First-principles data

Formula; Space group; Case; Method; Remark; Result
monoclinic HfO2; P21/c, monoclinic; complex of nitrogen incorporated on the oxygen sublattice and an interstitial fluorine atom, charge -1, spin 1/2, on the O site with 3 Hf at a mean 2.08 Å, about C1 symmetry, nucleus: Hf with 6 O at 2.04 to 2.27 Å and 1 N at 2.15 Å, 2.15 Å from the atom with the most spin; PBEsol on HSE06 geometries; this charge is never the stable one; Voronoi spin population of the atom -0.004 electrons
α-quartz SiO2; P3221; B on Si's site next to Ge on Si's site, charge 0, spin 1/2, about C1 symmetry, nucleus: Si with 4 O at 1.61 Å, 4.26 Å from the atom with the most spin; PBEsol on HSE06 geometries; -; Voronoi spin population of the atom 0.000 electrons
sinoite (Si2N2O); -; complex of boron incorporated on the silicon sublattice and an interstitial hydrogen atom, charge -1, spin 1/2, about C1 symmetry, nucleus: Si with 1 O at 1.64 Å and 3 N at 1.71 to 1.74 Å, 2.82 Å from the atom with the most spin; PBEsol on HSE06 geometries; this charge is never the stable one; Voronoi spin population of the atom 0.000 electrons
4H-SiC; P63mc, hexagonal; complex of boron incorporated on the carbon sublattice and an interstitial oxygen atom, 4H polytype, charge 0, spin 1/2, on the hexagonal site of C, about Cs symmetry, nucleus: Si with 3 C at 1.87 to 1.89 Å and 1 B at 1.89 Å, 1.89 Å from the atom with the most spin, mean of 2 alike; PBEsol on HSE06 geometries; this charge is never the stable one; Voronoi spin population of the atom 0.018 electrons
diamond cubic Si; Fd-3m, cubic; interstitial nitrogen atom, charge 0, spin 1/2, about Cs symmetry, nucleus: Si with 1 N at 1.73 Å and 3 Si at 2.29 to 2.65 Å, with the most spin; HSE06; -; "Voronoi spin population of the atom 0.424 electrons; atomic s spin population ρs (PAW sphere) 0.021 electrons; p-orbital spin population in the atom's PAW sphere 0.147 electrons; d-orbital spin population in the atom's PAW sphere 0.002 electrons"
zircon-type HfSiO4; -; hafnium vacancy, charge -3, spin 1/2, about Cs symmetry, nucleus: Si with 4 O at 1.58 to 1.66 Å, 3.24 Å from the atom with the most spin; r2SCAN on HSE06 geometries; this charge is never the stable one; Voronoi spin population of the atom -0.001 electrons
cubic Y2O3; Ia-3; vacancy of O next to a vacancy of O, charge +1, spin 1/2, about C2 symmetry, nucleus: Y with 5 O at 2.18 to 2.30 Å, 3.62 Å from the atom with the most spin, mean of 2 alike; DD-PBE0 on HSE06 geometries; -; Voronoi spin population of the atom 0.132 electrons
diamond-cubic Ge; Fd-3m, cubic; complex of a single vacancy and an interstitial fluorine atom, at the measured lattice, charge -2, spin 1/2, about C1 symmetry, nucleus: Ge with 4 Ge at 2.45 to 2.46 Å, 2.46 Å from the atom with the most spin; r2SCAN on HSE06 geometries; "probably depends on the cell's size; sensitive to the k-mesh"; Voronoi spin population of the atom 0.040 electrons
β-Si3N4; P63/m, hexagonal; complex of a nitrogen vacancy and an interstitial hydrogen atom, charge +1, spin 1/2, on the N site with 3 Si at a mean 1.73 Å, about Cs symmetry, nucleus: Si with 3 N at 1.71 to 1.73 Å, with the most spin; PBEsol on HSE06 geometries; this charge is never the stable one; Voronoi spin population of the atom 0.196 electrons
bixbyite In2O3; Ia-3, cubic; copper incorporated on the indium sublattice, charge 0, spin 1, on the In site with 6 O at a mean 2.18 Å, about S6 symmetry, nucleus: In with 6 O at 2.13 to 2.24 Å, 3.81 Å from the atom with the most spin, mean of 6 alike; HSE06; -; "Voronoi spin population of the atom 0.001 electrons; atomic s spin population ρs (PAW sphere) -0.001 electrons; p-orbital spin population in the atom's PAW sphere 0.001 electrons; d-orbital spin population in the atom's PAW sphere 0.002 electrons"
zinc-blende Si0.5Ge0.5; -; complex of boron incorporated on the germanium sublattice and a silicon vacancy, an ordered alloy, charge -1, spin 1, about C3v symmetry, nucleus: Si with 4 Ge at 2.40 to 2.42 Å, 2.42 Å from the atom with the most spin, mean of 3 alike; PBEsol on HSE06 geometries; the ground state is unsure; Voronoi spin population of the atom 0.030 electrons
cassiterite (SnO2); -; aluminum incorporated on the tin sublattice, charge +1, spin 1, about C1 symmetry, nucleus: Sn with 6 O at 2.03 to 2.25 Å, 2.25 Å from the atom with the most spin, mean of 2 alike; PBEsol on HSE06 geometries; not a gapped ground state in this method; Voronoi spin population of the atom -0.005 electrons
beta-Ga2O3; C2/m; Ni on Ga's site, charge -1, spin 1, on the Ga site with 6 O at a mean 2.00 Å, about Cs symmetry, nucleus: Ni with 6 O at 2.01 to 2.14 Å, part of the defect and with the most spin; r2SCAN on HSE06 geometries; -; Voronoi spin population of the atom 1.688 electrons
InGaZnO4; P2/m, monoclinic; zinc-on-gallium antisite defect, Ga and Zn ordered in rows, charge +1, spin 1, about Cs symmetry, nucleus: Ga with 5 O at 1.85 to 2.15 Å, 1.93 Å from the atom with the most spin, mean of 2 alike; r2SCAN on HSE06 geometries; a mean over unlike nuclei or directions; Voronoi spin population of the atom -0.005 electrons
rutile TiO2; P42/mnm, tetragonal; iron incorporated on the titanium sublattice, charge +2, spin 2, about Cs symmetry, nucleus: Ti with 6 O at 1.86 to 2.08 Å, 2.98 Å from the atom with the most spin; PBEsol on HSE06 geometries; -; Voronoi spin population of the atom 0.005 electrons